Compound  Symmetry  Case  Method  Remark  Result
(100) TiMoC surface  I4̄m2, #119  6.4 Å thick film  PET-OMAD-S (machine-learned potential)  -  surface energy 2.24 J/m2
HfZrCSi  Pmc2₁, #26  -  r2SCAN  -  density of states within about 0.4 eV of the Fermi level 0.262 states/eV per atom
Cs₂PbSnBr₆  P4/mmm, #123  -  PBEsol  -  volume 39.2 Å³/atom
ordered Sn₀.₂₅Ge₀.₂₅Si₀.₅O₂  Immm, #71  -  PBEsol  -  bulk modulus 248 GPa
(110) NaSbO₂ surface  C2/c, #15  9.2 Å thick film  r2SCAN  -  electron affinity 1.99 eV
GaB₅N₅As  P1, #1  -  PBE+D3(BJ)  doubtful: it relaxed to a cell whose proportions differ from the given one's by over 8%  calculated band gap 0.00 eV
(001) Be₃Cu surface  C2/m, #12  19.3 Å thick film  PBEsol  -  work function 4.50 eV
Bi2Sb2Se3Te3  Cm  -  HSE06@PBE  -  calculated band gap 0.25 eV